Calculated properties

formula  space group  case  method  remark  result
β-ZrF4(100) bearing one additional ZrF4 unit  -  ligand transfer F* + AlCl3 → Cl* + AlFCl2, which hands Cl to the added Zr atom (originally bonded to 6 F), A = 1.54 nm² per surface cell  r²SCAN+rVV10  -  zero-point correction to the activation barrier (from the adsorbed state) 0.01 eV; zero-point correction to the transition-state energy (relative to the separated reactants) 0.06 eV; zero-point correction to the adsorption energy before reaction 0.05 eV; zero-point correction to the reaction energy (from the separated reactants to the separated products) 0.00 eV
aqueous oxidation of the Ge-Ge bond of Ge(OGeH3)3-GeH3 (a cluster model of germanium under its native oxide) by HO2⁻  -  microsolvated by 3 additional H2O, etchant at 1 M, multistep oxidative route, not the lowest identified  LC-ωPBE-D3(BJ)/SMD//B3LYP-D4  this method missed its lab check; rough, as a constrained structure stands in for a saddle; ωB97M-V's barriers for Ge and SiGe are far above those from measured etch rates  Gibbs energy barrier at 25 °C (largest rise from the reactants or any minimum reached first) 127.8 kJ/mol
bilayer of WSiGeN4 (N-Si-N-W-N-Ge-N from the bottom) on WSi2N4 sliding from AbBcBbA BcCaCcB to AbBcBbA CaAbAaC stacking  -  stacking order: bottom → top, anions: uppercase, in-plane lattices: strained to match  optB86b-vdW  not checked against measurements  lattice constant 2.932 Å; change in the electrostatic potential step (vacuum above minus below) -306.7 mV; switchable 2D polarization (half the magnitude of the change in the vertical dipole per area) 1.358 pC/m; peak interlayer shear stress (out of AbBcBbA BcCaCcB stacking) 503 MPa
bare (-111) surface of monoclinic ZrO2  -  reaction ZnEt* → Zn* + Et* (further dissociation; following ZnEt2 → ZnEt* + Et*; the grafted Zn is bonded to one O of the surface), lateral cell area of 1.33 nm²  transition-state theory on HSE06-D3(BJ)//r²SCAN+rVV10  not checked against measurements; the saddle may be that of another motion  log10 of the rate constant of crossing the barrier in s⁻¹ (100 °C) -15.7; log10 of the rate constant of crossing the barrier in s⁻¹ (200 °C) -9.9; log10 of the rate constant of crossing the barrier in s⁻¹ (300 °C) -6.0; log10 of the rate constant of crossing the barrier in s⁻¹ (400 °C) -3.4
HfZrO4  Pc  F on O's site next to Si on Hf's site, polar orthorhombic phase, Hf and Zr in alternate (001) planes, charge +1, at a 3-fold site of O, C1 symmetry, local vibrational mode: the highest of 3  r²SCAN  its lab check passed, but had no case like this  isotope shift of the harmonic wavenumber (³⁰Si in place of ²⁸Si at the defect's Si) -14.6 cm-1; isotope shift of the harmonic wavenumber (¹⁸O in place of ¹⁶O at an O 1.62 Å from the defect's Si) -17.8 cm-1
added Mo atom in a-Y2Si2O7  -  q = +4, E_F = E_g/2 above the VBM, average of the lowest-energy sites of all cells  DD-PBE0 on r²SCAN geometries  not checked against measurements; a learned potential made the glass  solution energy (against a free Mo atom) -3.31 eV
polar orthorhombic Hf0.5Zr0.5O2 (Pca2₁) with C on 1.56% of anion sites, charge-compensated by vacancies on 1.56% of O sites  -  unstressed, one Hf16Zr16CO62 SQS, uniform polarization inversion, polar → tetragonal → reversed polar  HSE06 on r²SCAN+rVV10 geometries  -  calculated band gap (at the transition state) 3.98 eV
α-quartz SiO2(10-10) with 7.6 vicinal silanols per nm²  -  ordered monolayer of the silanetriol C8H20O3Si (O-H* + R-Si(OH)3 → O-Si(OH)2R* + H2O, R = octyl), areal density 3.82 nm⁻², 1-molecule supercell  rev-vdW-DF2  this kind of calculation missed its lab check; such changes were mostly too negative; the silanes aren't cross-linked  change in work function on coating (the step in the vacuum level, with no band bending) -0.34 eV
gaseous MoCp(OH)2  -  name: (cyclopentadienyl)dihydroxomolybdenum  G0W0@ωB97X-D3(BJ)//ωB97X-D3(BJ)  not checked against measurements; a ground state's spin is unsure  binding energy of occupied level 13 (counted from the highest, with levels of like energy grouped) 15.9 eV; binding energy of occupied level 14 (counted from the highest, with levels of like energy grouped) 16.3 eV; binding energy of occupied level 15 (counted from the highest, with levels of like energy grouped) 18.0 eV; binding energy of occupied level 16 (counted from the highest, with levels of like energy grouped) 18.4 eV; binding energy of occupied level 17 (counted from the highest, with levels of like energy grouped) 23.0 eV; binding energy of occupied level 18 (counted from the highest, with levels of like energy grouped) 27.3 eV
Al at the Ge site of monolayer GeS in its puckered, phosphorene-type phase (free-standing)  -  -  r²SCAN+rVV10  such values missed their lab check  transition level above valence band (+1/0) 0.64 eV; transition level below conduction band (+1/0) 1.34 eV; transition level relative to the vacuum level (+1/0) -4.70 eV; transition level above valence band (0/-1) 1.49 eV; transition level below conduction band (0/-1) 0.49 eV; transition level relative to the vacuum level (0/-1) -3.85 eV
hexagonal wurtzite CdSe (P6₃mc) containing 2.4×10²⁰ Br per cm³ on Se sites, 1.39% of them  -  ordered neutral dopants, r2SCAN+rVV10 lattice parameters of the pristine host, spin-orbit coupling neglected  r²SCAN  the same calculation in HSE06 missed its lab check  optical effective mass along c (undoped host with as many electrons in rigid bands) 0.243 m_e; optical effective mass perpendicular to c (undoped host with as many electrons in rigid bands) 0.270 m_e
amorphous indium-gallium oxide (2:1 In:Ga)  -  O atom (bonded to 4 In; 3.37 Å from the defect) at an O vacancy with one H 2.6 Å away (charge -1; as H on metal; the missing O was bonded to 2 In and 1 Ga; the metals nearest to the vacant site are In at 1.4 Å, In at 1.9 Å, Ga at 2.2 Å, In at 3.4 Å and In at 3.4 Å)  HSE06 on r²SCAN geometries  such values missed their lab check; a learned potential made the glass; metals trap two of the electrons, and in HSE06 such forms are almost never as stable as charge +1  quadrupole coupling C_Q of ¹⁷O 2.21 MHz
amorphous indium-zinc oxide (1:1 In:Zn)  -  H atom (of a hydroxyl; nearest O at 0.974 and 1.99 Å; its O has In at 2.19 Å (which has 6 O), In at 2.22 Å (6 O)) at interstitial H (charge -1; as a hydroxyl; nearest metals Zn at 2.6 Å, Zn at 2.6 Å, In at 2.7 Å, In at 2.7 Å and Zn at 3.0 Å)  LAK on r²SCAN geometries  such values missed their lab check, which had only other elements; a learned potential made the glass; it may ionize in a larger cell; metals trap two of the electrons, and in HSE06 such forms are almost never as stable as charge +1; includes a lasting rearrangement of the glass  quadrupole coupling C_Q of ²H 0.266 MHz; field-gradient asymmetry η 0.10
O vacancy in the vicinity of the a-SiO2/a-Hf0.5Zr0.5O2 interface  -  0.3 Å into the amorphous Hf0.5Zr0.5O2 from interface 1, total charge 0, reaction: the O vacancy + H2 → 2 H on its cations  r²SCAN+rVV10  one path at one site in one model; the H2 is bound to the site; the reactants have a lower arrangement; not checked against measurements  energy of the initial state relative to the neutral site alone and H2 in the gas 0.32 eV
GaSb (gallium(III) antimonide)  -  Br replacing Sb  DD-RSH-CAM  an unsure finite-size correction  zero phonon line (hole capture at charge +1) 0.52 eV; relaxation energy (hole capture at charge +1) 0.13 eV; mean phonon energy (hole capture at charge +1) 19 meV; lower bound on the Huang Rhys factor (hole capture at charge +1) 7.2; classical barrier to nonradiative capture (hole capture at charge +1) 0.28 eV; emission peak if radiative (hole capture at charge +1) 0.38 eV
H3PO4 attack on a Hf(OH)3-OHf(OH)3 cluster representing HfO2 with Hf–O bond rupture in aqueous medium  -  3 additional explicit water molecules, 1 M etchant, alternative to the lowest pathway found, incoming group binds to the metal first  r²SCAN-D4/SMD//B3LYP-D4  this method missed its lab check; the metal has fewer neighbors than in many solids, so may react far more easily than its film; the metal may hold too few waters; ωB97M-V's barriers on metals are below measured ones; forms with a further bridge, which can be much lower, were left out  Gibbs energy barrier at 25 °C (largest rise from the reactants or any minimum reached first) 59.2 kJ/mol
O vacancy defect near the interface of an amorphous Al2O3 film with a β-Ga2O3(-201) substrate  -  5.0 Å into the amorphous Al2O3 from interface 1, total charge +2, reaction: H in the O vacancy + H on a nearby anion → the vacancy + H2  HSE06  one path at one site in one model; not checked against measurements  forward barrier 0.33 eV; reverse barrier 1.24 eV; reaction energy (final less initial state) -0.91 eV
wurtzite AlN  P63mc  Ta on Al's site, charge +1, spin 1/2, about Cs symmetry, nucleus: Al with 4 N at 1.87 to 1.89 Å, 3.22 Å from the atom with the most spin, mean of 2 alike  r²SCAN on HSE06 geometries  -  quadrupole coupling eQVzz/h of ²⁷Al -2.93 MHz; net spin on the atom (in its Voronoi cell) 0.008 electrons
GeH2(SiH3)-H + H2O2 + HF in water, oxidation at the Ge-H bond (cluster model of SiGe)  -  3 additional explicit water molecules, 1 M preassociated etchant, single-step oxidation  r²SCAN-D4/SMD//B3LYP-D4  this method missed its lab check; B3LYP-D4 and ωB97M-V disagree, so the saddle may be misplaced; ωB97M-V's barriers for Ge and SiGe are far above those from measured etch rates  Gibbs energy barrier at 25 °C (largest rise from the reactants or any minimum reached first) 84.4 kJ/mol; log10 of the Eyring rate per bond in s⁻¹ (25 °C, 1 mol/L of preassociated etchant) -2.0
the gas-phase ligand exchange TaI5 + BCl3 → TaClI4 + BCl2I  -  -  ωB97X-D3(BJ)  -  Ta-I distance (reacting bond in the first reactant) 2.61 Å; Ta-I Mayer bond order (reacting bond in the first reactant) 1.26; Hirshfeld charge on the Ta in the first reactant 0.34 e; B-Cl distance (reacting bond in the second reactant) 1.74 Å; B-Cl Mayer bond order (reacting bond in the second reactant) 1.33; Hirshfeld charge on the B in the second reactant 0.16 e
a single Mg adatom at a close-packed step of Ni(100)  -  -  r²SCAN+rVV10  this method missed its lab check on barriers  hopping barrier on the upper terrace 0.340 eV; hopping barrier along the step's foot 0.249 eV; barrier for descending the step by a hop, from its upper edge 0.777 eV; Ehrlich-Schwoebel barrier by a hop (descent saddle less terrace saddle) 0.631 eV; barrier for descending the step by exchange, from its upper edge 1.054 eV; Ehrlich-Schwoebel barrier by exchange (descent saddle less terrace saddle) 0.907 eV
cubic InAs (indium monoarsenide)  F-43m, #216  shear plane (001), shear direction [110], remaining stresses zero  PBEsol  -  true shear stress (at 1.4% shear strain) 0.50 GPa; true shear stress (at 3.5% shear strain) 1.24 GPa; true shear stress (at 7% shear strain) 2.46 GPa; true shear stress (at 10.5% shear strain) 3.57 GPa; true shear stress (at 14% shear strain) 4.57 GPa; true shear stress (at 17.5% shear strain) 5.42 GPa
wurtzite AlN with 8.33% Ca and 8.33% Ti on the cation sublattice  -  biaxially strained (+2%) (0001) film, single Al40Ca4Ti4N48 SQS, coherent polarization reversal through the layered hexagonal phase  r²SCAN+rVV10  -  volume per cation site (at the transition state) 19.93 Å³; c/a ratio (at the transition state) 1.349; calculated band gap (at the transition state) 1.30 eV
HF-driven Si-O bond-breaking step of Si(CH3)2-O within the low-k organosilicate model ring Si(CH3)2O(SiH2O), in water  -  3 extra explicit H2O, [etchant] = 1 M, associative pathway  DLPNO-CCSD(T)/CBS//B3LYP-D4 plus ωB97M-V/SMD solvation  this method missed its lab check; a structure keeps a stray imaginary mode  Gibbs energy of the first transition state relative to the separated reactants (Si-F forms and H transfer, 25 °C) 43.2 kJ/mol; Gibbs energy of the intermediate relative to the separated reactants (adduct, 25 °C) 31.3 kJ/mol; Gibbs energy of the second transition state relative to the separated reactants (Si-O breaks, 25 °C) 37.8 kJ/mol